rocksalt MgO, hafnium at the magnesium position, minimum-energy configuration at every charge state by DFT (r2SCAN) (remark: not checked against measurements) → (+2/+1) thermodynamic transition level above the valence band edge 4.80 eV, ∂(ε(+2/+1) − E_VBM)/∂P -8 meV/GPa, rate of change with pressure of E_C − E_T for the (+2/+1) level 69 meV/GPa